Calculated properties

DFT-PBE predicts that MgLa2Ni2 (P4/mbm) has a density of states N(E) averaged over approximately EF ± 0.2 eV of 0.760 states/eV per atom. DFT-PBEsol predicts that monoclinic PtPd₂NiSi₄ (Pm) ((001) biaxial strain, ε = +2%) has a density of states N(E) averaged over approximately EF ± 0.2 eV of 0.244 states/eV per atom. DFT-PBEsol gives B1 TaC a density of states N(E) averaged over approximately EF ± 0.2 eV of 0.313 states/eV per atom and an average Fermi velocity of 9.595 10⁵ m/s. DFT-PBEsol predicts that orthorhombic ordered Ta₁.₅Nb₁.₅Ga (Pmm2) (lattice parameters set to Ta₃Nb₃Pb₂ values) has a density of states N(E) averaged over approximately EF ± 0.2 eV of 1.555 states/eV per atom. DFT-r2SCAN gives cubic perovskite CaMoO3 (Pm-3m) a density of states N(E) averaged over approximately EF ± 0.2 eV of 0.352 states/eV per atom. WC predicts that rhombohedral TaMo₃N₄ (R3̄m) has a density of states N(E) averaged over approximately EF ± 0.2 eV of 0.660 states/eV per atom. DFT-PBEsol gives a free-standing 2D crystal of FeSe (remark: doubtful) a density of states N(E) averaged over approximately EF ± 0.2 eV of 0.700 states/eV per atom. DFT-PBEsol predicts that L12 Ag₃Au (Pm3̄m) has a density of states N(E) averaged over approximately EF ± 0.2 eV of 0.261 states/eV per atom, a G_Hill of 35.68 GPa, a VRH Young's modulus of 98.23 GPa, an elastic constant C11 of 158.9 GPa, an elastic constant C12 of 119.5 GPa and an elastic constant C44 of 53.10 GPa. PBE+D3(BJ) predicts that hexagonal WNbS₄ (P6̄m2) has a density of states N(E) averaged over approximately EF ± 0.2 eV of 0.421 states/eV per atom. DFT-PBE gives monoclinic ZrPdGe₂Si₂ (C2) (lattice parameters set to ZrNiGe₂Si₂ values) a density of states N(E) averaged over approximately EF ± 0.2 eV of 0.471 states/eV per atom. DFT-PBEsol gives monoclinic PtCuAl₂ (P2/m) a density of states N(E) averaged over approximately EF ± 0.2 eV of 0.322 states/eV per atom and an average Fermi velocity of 7.379 10⁵ m/s. BLYP gives cubic Ti₃Fe₅ (Im3̄m) a density of states N(E) averaged over approximately EF ± 0.2 eV of 0.633 states/eV per atom, a degree of spin polarisation around EF of 43.36 % and a maximum local spin moment of 2.379 Bohr magnetons. DFT-PBE gives orthorhombic Ni₃Cu₃Sn₂ (Pmm2) a density of states N(E) averaged over approximately EF ± 0.2 eV of 0.546 states/eV per atom. DFT (LDA) gives tetragonal Na₄IrO₄ (I4/m) (uniaxial [110] strain of -2.4%) a density of states N(E) averaged over approximately EF ± 0.2 eV of 0.460 states/eV per atom, a degree of spin polarisation around EF of -6.23 %, a maximum local spin moment of 1.259 Bohr magnetons, a strain energy Es of 2.764 meV atom⁻¹ and a uniaxial stress (tension positive) of -2.867 GPa. DFT-PBE predicts that rhombohedral MoTiN₂ (R3̄m) has a density of states N(E) averaged over approximately EF ± 0.2 eV of 0.535 states/eV per atom and an average Fermi velocity of 5.481 10⁵ m/s. revPBE gives tetragonal HfWTe₈ (P422) a density of states N(E) averaged over approximately EF ± 0.2 eV of 0.301 states/eV per atom. r2SCAN+rVV10 gives WMoN2Br2 (P-6m2) (at 5 GPa) a density of states N(E) averaged over approximately EF ± 0.2 eV of 0.709 states/eV per atom. MS2 gives Janus PtSSe (P3m1) ((0001) biaxial strain, ε = +2.4%) (remark: doubtful) a density of states N(E) averaged over approximately EF ± 0.2 eV of 0.116 states/eV per atom. DFT-PBE predicts that SnRuAs2 (R3m) (at 2 GPa) has a density of states N(E) averaged over approximately EF ± 0.2 eV of 0.623 states/eV per atom and an average Fermi velocity of 4.610 10⁵ m/s. DFT-PBE predicts that tetragonal HfTaC₂ (P4/mmm) (10 GPa) has a density of states N(E) averaged over approximately EF ± 0.2 eV of 0.265 states/eV per atom. DFT-PBEsol predicts that a free-standing 2D crystal of VSn₂PtS₈ (biaxial in-plane strain ε = -0.8%) has a density of states N(E) averaged over approximately EF ± 0.2 eV of 0.256 states/eV per atom, a degree of spin polarisation around EF of 99.67 %, a maximum local spin moment of 1.171 Bohr magnetons, a strain energy Es of 1.339 meV atom⁻¹ and a mean in-plane 2D stress (positive = tensile) of -0.739 N/m. DFT-PBEsol gives rhombohedral BaTi₂HfO₆ (R32) (6 GPa) a density of states N(E) averaged over approximately EF ± 0.2 eV of 0.442 states/eV per atom, a degree of spin polarisation around EF of 25.71 % and a maximum local spin moment of 0.481 Bohr magnetons. PBE+D3 gives hexagonal Cu₃PAs (P6̄m2) a density of states N(E) averaged over approximately EF ± 0.2 eV of 0.771 states/eV per atom. DFT-PBEsol predicts that rutile VO2 (P42/mnm) (+2% uniaxial strain along [100]) has a density of states N(E) averaged over approximately EF ± 0.2 eV of 0.510 states/eV per atom, a degree of spin polarisation around EF of 81.68 %, a maximum local spin moment of 0.799 Bohr magnetons, a strain energy Es of 1.806 meV atom⁻¹ and a uniaxial stress (tension positive) of 3.130 GPa.